Computed values

1. Rh7Te (Fm-3m, no. 225): DFT-r2SCAN Bader volume averaged over Rh sites 14.3 Å^3, Bader volume averaged over Te sites 15.7 Å^3
2. FrTaN2 (I-42d, no. 122): DFT-r2SCAN Bader volume averaged over Fr sites 36.9 Å^3, Bader volume averaged over Ta sites 12.2 Å^3, Bader volume averaged over N sites 19.6 Å^3
3. HfTeSe (P3m1, no. 156): r2SCAN+rVV10 Bader volume averaged over Hf sites 13.9 Å^3, Bader volume averaged over Te sites 37.8 Å^3, Bader volume averaged over Se sites 32.4 Å^3
4. UV2O8 (Pnma, no. 62): DFT-r2SCAN Bader volume averaged over U sites 14.5 Å^3, Bader volume averaged over V sites 7.8 Å^3, Bader volume averaged over O sites 17.7 Å^3
5. Pd12In3Sn (P4/mmm, no. 123): DFT-r2SCAN Bader volume averaged over Pd sites 16.4 Å^3, Bader volume averaged over In sites 14.6 Å^3, Bader volume averaged over Sn sites 15.3 Å^3
6. V4Mn5Ga (P4/mmm, no. 123): DFT-r2SCAN Bader volume averaged over V sites 12.0 Å^3, Bader volume averaged over Mn sites 14.7 Å^3, Bader volume averaged over Ga sites 15.6 Å^3
7. Pd5PtSb2 (Pbam, no. 55): DFT-r2SCAN Bader volume averaged over Pd sites 15.7 Å^3, Bader volume averaged over Pt sites 18.2 Å^3, Bader volume averaged over Sb sites 17.0 Å^3
8. SrRh2GaSn (P4/nmm, no. 129): DFT-r2SCAN Bader volume averaged over Sr sites 18.3 Å^3, Bader volume averaged over Rh sites 23.1 Å^3, Bader volume averaged over Ga sites 16.3 Å^3, Bader volume averaged over Sn sites 22.2 Å^3